Computed values

CrLi8Mn3O24P6 (space group P1, #1) by r²SCAN+U -> E_form -2.5 eV per atom
sodium iridium fluoride NaIrF6 (space group R-3, #148) by r2SCAN meta-GGA -> E_form -2.1 eV per atom
Ru4Pt3 (space group I4/mmm) by r2SCAN meta-GGA -> E_form 0.0 eV per atom
AcNbO4 (space group I41/a) by r2SCAN meta-GGA -> E_form -3.4 eV per atom
half-Heusler FeSbTi by r2SCAN meta-GGA -> E_form -0.4 eV per atom
rutile MnF2 (space group P42/mnm) by r²SCAN+U -> E_form -3.0 eV per atom; vs experimental value: formation enthalpy = -190 kcal/mol (298 K)
Mg2O6SbSc (space group R3, #146) by HSE06 hybrid DFT -> E_form -2.6 eV per atom
cesium arsenide Cs2As3 (space group Fmmm, #69) by r2SCAN meta-GGA -> E_form -0.6 eV per atom
barium lutetium telluride BaLu2Te4 (space group Pnma, #62) by DFT (PBEsol) -> E_form -1.5 eV per atom
S2Sc2Te (space group Fddd, #70) by r2SCAN meta-GGA -> E_form -1.9 eV per atom
intermetallic NbRh4In3 (space group I4/mmm, #139) by r2SCAN meta-GGA -> E_form -0.5 eV per atom
Zr2NiP (space group P21/m) by r2SCAN meta-GGA -> E_form -1.1 eV per atom